{"compound": "nitrogen on the oxygen site near the interface of a-HfO2 on a-InGaZn4O7", "system": "6.7 Å into the amorphous InGaZn4O7 from interface 1", "method": "HSE06", "remark": "one site in one model; a metastable level; the glass itself may hold the carrier; this method missed its lab check", "(0/-1) charge transition level above the a-InGaZn4O7 VBM [eV]": 1.55}
{"compound": "O vacancy with 2 added H atoms near the amorphous Al2O3/amorphous InGaZn4O7 interface", "system": "0.4 Å into the amorphous Al2O3 from interface 2", "method": "HISS", "remark": "one site in one model; a metastable level in HSE06; includes a wider rearrangement of the stack; the same calculation in HSE06 missed its lab check", "(+1/0) charge transition level above the a-InGaZn4O7 VBM [eV]": 2.01}